Simulation summary

| compound | functional | result |
|---|---|---|
| Cmcm Gd₃NbO₇(010)/R3̄m KPrO₂(101̄4) | r²SCAN+rVV10 | work of separation 1.12 J/m²; shortest distance across 2.23 Å; interface dipole 1.89 eV |
| I-42d CuGaTe2(110) on F-43m CdS(110) | r²SCAN+rVV10 | work of separation 1.05 J/m²; shortest distance across 2.25 Å; interface dipole -0.11 eV |
| P6₃/mmc Ti₂GaN(101̄0)/Fm3̄m NdTe(100) | r²SCAN+rVV10 | work of separation 0.95 J/m²; shortest distance across 2.61 Å; contact potential 0.82 eV |
| I4̄2d AgGaS₂(110)/I4̄2d CdSiAs₂(110) | r²SCAN+rVV10 | work of separation 0.71 J/m²; shortest distance across 2.21 Å; interface dipole 0.31 eV |